DFT results

amorphous SiO2 with 4.1 OH per nm², reaction O-H* + Ru(dmbd)(CO)3 → O-Ru(CO)3(dmbd·H)* (Ru(dmbd)(CO)3 = tricarbonyl(2,3-dimethylbutadiene)ruthenium) at a full inhibitor layer of trimethoxy(propyl)silane (bound by Si(nPr)(OMe)3 + H* → SiC5H13O2* + CH4O; 2.8 per nm²), 1.45 nm² cell
functional: ωB97M-V//r2SCAN+rVV10
remark: not checked against measurements; from a constrained structure, not a true saddle; one patch of a glass that a learned potential made; the slab has a lower form
transition-state energy relative to the separated reactants: 4.61 eV
Ea from the adsorbed state: 5.27 eV

bare TiN(100), reaction RuO4 → RuO3* + O* at a full inhibitor layer of ethanol (bound by EtOH → C2H5O* + ½ H2; 6.7 per nm²), 1.78 nm² cell
functional: rev-vdW-DF2//r2SCAN+rVV10
remark: not checked against measurements; a higher saddle may lie on the way; a surface atom is drawn up, over an unknown barrier; from a constrained structure, not a true saddle
transition-state energy relative to the separated reactants: -1.89 eV
change in transition-state energy on inhibition, inhibited minus uninhibited, most favourable site on each surface: 3.72 eV

a-HfO2 slab with 6.7 surface OH per nm², reaction [C4H9S]* + MoO2Cl2 → Cl* + [C4H9S]MoO2Cl at a full inhibitor layer of butanethiol (bound by BuSH + OH* → C4H9S* + H2O; 3.3 per nm²), less one molecule per cell,, 1.19 nm² surface unit cell
functional: rev-vdW-DF2//r2SCAN+rVV10
remark: not checked against measurements; from a constrained structure, not a true saddle; one patch of a glass that a learned potential made; the constraint may raise the top
transition-state energy relative to the separated reactants: -0.60 eV
Ea from the adsorbed state: 0.39 eV

a-Si3N4 with an areal density of 4.3 per nm² for NH2 and 4.3 per nm² for NH, reaction N-H* + Hf(NMe2)4 → N-Hf(NMe2)3* + HNMe2 (Hf(NMe2)4 = tetrakis(dimethylamido)hafnium) at a full inhibitor layer of butyltrihydroxysilane (bound by Si(nBu)(OH)3 + NH2* → SiC4H11O3* + NH3; 3.4 per nm²), 1.16 nm² surface unit cell
functional: ωB97M-V//r2SCAN+rVV10
remark: not checked against measurements; from a constrained structure, not a true saddle; its edge-sharing tetrahedra may be unusually reactive; one patch of a glass that a learned potential made; the slab has a lower form
transition-state energy relative to the separated reactants: 5.69 eV
Ea from the adsorbed state: 6.62 eV
change in transition-state energy on inhibition, inhibited minus uninhibited, most favourable site on each surface: 6.68 eV

clean Cu(111), reaction HfCl4 → HfCl3* + Cl* at a full inhibitor layer of butylphosphonic acid (bound by BuPO3H2 → PC4H10O3* + ½ H2; 5.4 per nm²), less one molecule per cell,, 1.48 nm² surface unit cell
functional: optB88-vdW//r2SCAN+rVV10
remark: not checked against measurements; from a constrained structure, not a true saddle; the inhibitors move aside, over an unknown barrier; the reference layer relaxed to a lower form; the top may be a constrained point on the way into the layer
transition-state energy relative to the separated reactants: 0.34 eV
change in transition-state energy on inhibition, inhibited minus uninhibited, most favourable site on each surface: 1.05 eV

clean Mo(110), reaction Hf(MeCp)2Me(OMe) → Hf(MeCp)2Me* + OMe* (Hf(MeCp)2Me(OMe) = methoxo(methyl)bis(methylcyclopentadienyl)hafnium), 1.12 nm² surface unit cell
functional: r2SCAN+rVV10
remark: this method missed its lab check on barriers; a higher saddle may lie on the way; crowded by its periodic images
transition-state energy relative to the separated reactants: -2.16 eV

clean Ru(0001), reaction [C2H5O]* + HfCl4 → Cl* + [C2H5O]HfCl3* at a full inhibitor layer of ethanol (bound by EtOH → C2H5O* + ½ H2; 5.7 per nm²), less one molecule per cell,, 1.57 nm² surface unit cell
functional: r2SCAN+rVV10
remark: not checked against measurements; an unconfirmed saddle
transition-state energy relative to the separated reactants: -3.08 eV

hydroxylated monoclinic ZrO2 (-111) surface with a bridging OH density of 4.5 nm⁻², reaction O-H* + Ru(EtCp)2 → O-Ru(EtCp)* + EtCpH (Ru(EtCp)2 = bis(ethylcyclopentadienyl)ruthenium) at a full inhibitor layer of ethanol (bound by EtOH + OH* → C2H5O* + H2O; 4.5 per nm²), less one molecule per cell,, 1.33 nm² surface unit cell
functional: optB88-vdW//r2SCAN+rVV10
remark: not checked against measurements
transition-state energy relative to the separated reactants: 1.18 eV
Ea from the adsorbed state: 2.23 eV
change in transition-state energy on inhibition, inhibited minus uninhibited, most favourable site on each surface: 0.65 eV
ΔE_rxn (separated reactants → adsorbed products): 0.57 eV
net reaction energy with reactants and products at infinite separation: 1.82 eV